Calculated properties

Fe6AlGe (space group P4/mmm), (112) surface by DFT (r2SCAN) => surface energy 1.91 J/m²
rock-salt MnN (space group Fm-3m) by r2SCAN, quasi-harmonic to first order => mean linear thermal expansion at 300 K by r2SCAN 9.7 10⁻⁶/K, mean linear thermal expansion from 300 to 1000 K by r2SCAN 11.4 10⁻⁶/K, mean Grüneisen parameter at 300 K by r2SCAN 1.56, thermal pressure coefficient at 300 K by r2SCAN 5.74 MPa/K
ScZr3Sb2 (space group P4/nmm) by DFT (r2SCAN) => formation energy -0.79 eV per atom
TaTi5N6 (space group C2/m, No. 12), single gallium impurity atom by DFT (r2SCAN) => heat of solution of Ga on N's site 4.96 eV, heat of solution of Ga on N's site at saturation 5.23 eV, change of volume by one atom of Ga on N's site 12.7 Å³
Y11Mg9Co4 (space group Cmmm) by DFT (r2SCAN) => volume 24.8 Å³ per atom
Ni4YSi (space group Cmmm, No. 65), (110) facet by DFT (r2SCAN) (remark: on the Ni side of (110), next to Ni) => barrier to splitting adsorbed H2 in r2SCAN 0.05 eV, energy of H2's fragments side by side in r2SCAN -0.70 eV, transition-state energy for splitting H2 in r2SCAN -0.24 eV
Ni3Fe5 (space group Cmmm, No. 65), neutral Fe vacancy (V_Fe), Fe-rich by DFT (r2SCAN) => formation energy 1.57 eV
PrLiO2 (space group P21/c, No. 14) by DFT (r2SCAN) (remark: 4f moments left out) => magnetic moment 0.00 μB per atom
B8 BaO by hybrid DFT (HSE06) => volume 20.4 Å³ per atom
YHf3N4 (space group Pm-3m) by r2SCAN+rVV10 => bulk modulus 257 GPa
Ag2CO3 (space group P31c, No. 159), (0001) facet by DFT (r2SCAN) (remark: perhaps lowered by a distortion) => surface energy 0.35 J/m²
InZn2AgTe4 (space group I-42m, No. 121) by r2SCAN+rVV10 => magnetic moment 0.00 μB per atom
In3ZnCa4 (space group P4/mmm, No. 123), (110) facet by DFT (r2SCAN) (remark: on (110), nearest to In) => energy of H2's fragments side by side in r2SCAN -0.58 eV
langasite-type TaGa3Sr3Si2O14 by r2SCAN+rVV10 => formation energy -2.97 eV per atom
ZnMo24Si7 (space group Im-3, No. 204), single zinc impurity atom by DFT (r2SCAN) => heat of solution of the dopant -0.22 eV, heat of solution of the dopant at saturation -0.12 eV, change of volume by one atom of the dopant 1.2 Å³, binding energy of the dopant with a vacancy -0.09 eV
Ta2Bi2BaO9 (space group Cmc21, No. 36) by DFT (r2SCAN) => density 8.82 g/cm³, energy above competing phases -1 meV/atom, cohesive energy 5.98 eV/atom
arsenopyrite-type RuSbTe by r2SCAN+rVV10 => volume 22.2 Å³ per atom
β-VTeO4 by hybrid DFT (HSE06) => formation energy -1.80 eV per atom
HgGeTe (space group P3m1, No. 156) by r2SCAN+rVV10 => elongation of the equilibrium shape 1, flatness of the equilibrium shape 1.07, mean surface energy of the equilibrium shape 0.383 J/m², formation energy of a 5 nm particle 0.103 eV per atom, sphericity of the equilibrium shape 0.97
AgCu4Tb (space group F-43m, No. 216), (110) facet by the study of adsorption in HSE06 (starting from r2SCAN's structures) => adsorption energy of S by HSE06 -2.348 eV
ordered Hg0.2Cd0.8S (space group R3m, No. 160), Bi on the S site (Bi_S) by r2SCAN, against HSE06's band edges => defect's donor level, below the conduction-band bottom 0.55 eV, defect's acceptor level, above the valence-band top 1.08 eV, defect's deepest level, from the nearer band edge 0.55 eV
ZnTa4B (space group P4/mcc, No. 124), (100) facet by DFT-PBEsol => work function 4.31 eV
AlW2B2 (space group P4/mbm, No. 127) by DFT (r2SCAN) => magnetic moment 0.00 μB per atom
Ta2Mn4O9 (space group P-3c1, No. 165) by r2SCAN+U => hole mass in the heaviest direction 34.04 mₑ, holes' distance to the next band at their edge 0.00 eV, holes' least distance to the next band, among the states near their edge 0.00 eV, distance from the holes' edge to the other spin's 0.00 eV